DFT results

compound, symmetry, system, method, remark, result
a-TiO2 slab with 4.1 surface OH per nm², -, "bis(ethylbenzene)molybdenum adsorbed, cell footprint 1.46 nm²", optB88-vdW//r²SCAN+rVV10, not checked against measurements; an electron probably moves on adsorption; one patch of a glass that a learned potential made; the adsorbed molecule is an ion, molecular adsorption energy (negative if bound) -1.95 eV
"a 2-atom Al cluster on TiN(111), with a full layer of O in the places of the next N", -, lowest heaped or upright form, r²SCAN+rVV10, an idealized termination, shortest Al-Al distance within the cluster 2.77 Å; shortest distance to a surface O atom 1.87 Å; net Bader charge on the cluster 1.88 e; net Hirshfeld spin moment on the cluster 0.0 μB; adhesion energy against the free cluster frozen in this shape (positive if bound) 4.21 eV
gas-phase reaction Ta(OEt)5 + NH3 → Ta(NH2)(OEt)4 + EtOH, -, -, transition-state theory on r²SCAN-D4//PBE0-D3(BJ), not checked against measurements; the saddle lies below the separated products; the barrier from the reactants' complex may be much higher, log10 of the rate per molecule in s⁻¹ under 100 Pa of the co-reactant (200 °C) 0.7; log10 of the rate per molecule in s⁻¹ under 100 Pa of the co-reactant (300 °C) 0.9; log10 of the rate per molecule in s⁻¹ under 100 Pa of the co-reactant (400 °C) 1.1
gaseous GeBr2I, -, name: dibromoiodogermyl radical, ωB97X-D3(BJ), -, harmonic wavenumber (mode 1 of 6 in ascending order) 71 cm-1; harmonic wavenumber (mode 2 of 6 in ascending order) 80 cm-1; harmonic wavenumber (mode 3 of 6 in ascending order) 111 cm-1; harmonic wavenumber (mode 4 of 6 in ascending order) 240 cm-1; harmonic wavenumber (mode 5 of 6 in ascending order) 312 cm-1; harmonic wavenumber (mode 6 of 6 in ascending order) 328 cm-1
amorphous In-Zn oxide (In:Zn = 1:3), -, "O atom (bonded to 1 In and 3 Zn; 3.83 Å from the defect) at interstitial H (charge +1; as a hydroxyl; nearest metals Zn at 2.5 Å, Zn at 2.5 Å, Zn at 2.6 Å, Zn at 2.6 Å and Zn at 2.6 Å)", DFT (r2SCAN), "not checked against measurements; a learned potential made the glass; includes a lasting rearrangement of the glass; without the cell's charged background, about 0.2 eV higher per unit of positive charge; with the core hole its sign may differ", initial-state O 1s binding-energy shift (relative to its element's mean in the defect-free film) 0.05 eV; initial-state O 1s binding-energy shift (relative to the same atom without the defect) -0.12 eV
antipolar orthorhombic HfO2 (space group Pbca) in which scandium substitutes for 3.12% of the cations and fluorine for 1.56% of the anions, -, "zero pressure, one Hf31ScO63F SQS", DFT (LDA), not checked against measurements, shortest edge of the pseudocubic cell 4.948 Å; middle edge of the pseudocubic cell 5.004 Å; longest edge of the pseudocubic cell 5.175 Å
HCOOH on clean Ta(110), -, "undissociated, 0.81 molecules/nm²", rev-vdW-DF2, -, shortest bond from adsorbate O to surface Ta 2.14 Å
monoclinic ZrO2, P21/c, "N on O's site, charge 0, spin 1/2, on the O site with 3 Zr at a mean 2.09 Å, about C1 symmetry, nucleus: O with 4 Zr at 2.16 to 2.27 Å, 2.99 Å from the atom with the most spin, mean of 2 alike", PBEsol on HSE06 geometries, this charge is never the stable one, isotropic ¹⁷O hyperfine coupling a -3.26 MHz; axial ¹⁷O hyperfine coupling b (A∥ = a + 2b) -2.58 MHz; quadrupole coupling eQVzz/h of ¹⁷O -0.80 MHz; net spin on the atom (in its Voronoi cell) 0.017 electrons
organosilicate glass (SiCOH) with CH2 as a quarter of its bridges (modelled as Si32C16O48H32), -, "reaction Si-C + NH3 → Si-NH2 + H-C of one molecule with one Si-C bond, at one 1.88 Å bond picked for a low transition state, with the attacked Si bonded to 1 O and 3 C, and the leaving C to 2 H and 2 Si at angles of 103°, 112° and 120° to the bond", r²SCAN+rVV10, not checked against measurements; the glass is a bond-switching model, energy of the molecule beside the bond before it reacts (relative to the free gas and the empty glass) 0.80 eV
a bilayer of α-In2Se3 (fourfold side up) on α-In2Se3 (fourfold side down) sliding from AbBcA BaCcB to AbBcA CbAaC stacking, -, "sites lettered from the bottom, anions in capitals", optB86b-vdW, "not checked against measurements; a layer's own planes slip at some shifts, so it may keep its form only by symmetry; sensitive to the choice of valence shells; a change to the β form may be easier than sliding", sliding barrier 24.03 meV per unit cell; sliding barrier per area 1.694 meV/Å²
AlRu, Pm-3m, "under uniaxial strain perpendicular to (100), in-plane lattice parameters fixed", DFT (r2SCAN), "run without spin, though a magnetic state lies lower at the highest stress", "lowest phonon frequency (over a small supercell's wavevectors without the translations, negative if imaginary, at 12% tensile strain) 1.82 THz; lowest phonon frequency (over a small supercell's wavevectors without the translations, negative if imaginary, at 15% tensile strain) 0.85 THz"
the reactant complex of the gas-phase ligand exchange PtF6 + AlCl3 → PtClF5 + AlCl2F, -, triplet, ωB97X-D3(BJ), -, Pt-F distance (bond that the reaction breaks) 2.11 Å; Pt-F Mayer bond order (bond that the reaction breaks) 0.30; Al-Cl distance (bond that the reaction breaks) 2.30 Å; Al-Cl Mayer bond order (bond that the reaction breaks) 0.65; Pt-Cl distance (bond that the reaction forms) 4.50 Å; Pt-Cl Mayer bond order (bond that the reaction forms) 0.00
a-In-Ga-O (cation ratio In:Ga = 1:2), -, "Ga atom (bonded to 5 O at 1.80 to 2.17 Å), pristine structure from quench run 1", DFT (r2SCAN), such values missed their lab check; a learned potential made the glass, quadrupole coupling C_Q of ⁷¹Ga -27.7 MHz; field-gradient asymmetry η 0.45
metal-to-metal interface of bcc Mo(001) with an interfacial O dose of 15.1 × 10¹⁴ at/cm², -, "listed in order from bottom to top, close-packed rows aligned in plane", DFT (r2SCAN), an idealized interface; a lower structure may exist, mean Bader charge of the interlayer's O atoms -1.19 e; shortest O-Mo distance 1.96 Å
amorphous InGaZnO4 (cooled at 3 K/ps), -, "O atom (bonded to 1 In, 1 Ga and 1 Zn; 2.71 Å from the defect) at an O vacancy holding one H (charge -1; as H on metal; the missing O was bonded to 1 In and 2 Ga; nearest metals Ga at 1.6 Å, In at 1.6 Å, Ga at 2.2 Å, In at 3.1 Å and Ga at 3.6 Å)", DFT (r2SCAN), "not checked against measurements; a learned potential made the glass; metals trap two of the electrons, and in HSE06 such forms are almost never as stable as charge +1; without the cell's charged background, about 0.2 eV higher per unit of positive charge; with the core hole its sign may differ", initial-state O 1s binding-energy shift (relative to its element's mean in the defect-free film) -0.64 eV; initial-state O 1s binding-energy shift (relative to the same atom without the defect) -0.30 eV
gas-phase MoFCl2 fragmenting into MoCl2 and atomic fluorine, -, -, PBE0-D3(BJ)//ωB97X-D3(BJ), not checked against measurements, bond dissociation energy at 0 K 5.11 eV